Sr2BiCoO6 in P21/c
functional: r²SCAN+U
volumetric mass density: 6.79 g/cm³
E_compound − E_competing phases: 24 meV/atom

Sc3BeBi in Pm-3m
functional: r²SCAN+rVV10
volumetric mass density: 5.28 g/cm³
E_compound − E_competing phases: 216 meV/atom
cohesive energy per atom: 4.06 eV/atom
total density of states (TDOS) at EF: 0.43 per eV per atom